the gas-phase dissociative ionization e⁻ + Pt(CO)2(NMe3) → Pt(CO)(NMe3)⁺ + CO + 2 e⁻ was studied in PBE0-D3(BJ)//ωB97X-D3(BJ) (remark: not checked against measurements), where its reaction threshold energy from thermochemistry at 0 K equals 8.36 eV.

Within CCSD(T)//ωB97X-D3(BJ), the gas-phase dissociative electron attachment e⁻ + Ru(MeCp)H → RuH + MeCp⁻ (remark: not checked against measurements; some of this molecule's thresholds have a large triples correction) is found to have a reaction threshold energy from thermochemistry at 0 K of 2.45 eV.

Within PBE0-D3(BJ)//ωB97X-D3(BJ), the gas-phase ion-pair formation e⁻ + MoO2(NMe2)2 → MoO2(NMe2)⁻ + NMe2⁺ (rearranged) + e⁻ (remark: not checked against measurements) is found to have a reaction threshold energy from thermochemistry at 0 K of 7.78 eV.

the gas-phase dissociative electron attachment e⁻ + SeMe(NiPr2) → Se(NiPr2)⁻ + CH3 was studied in ωB97M-V//ωB97X-D3(BJ) (remark: not checked against measurements), where its reaction threshold energy from thermochemistry at 0 K equals 0.83 eV.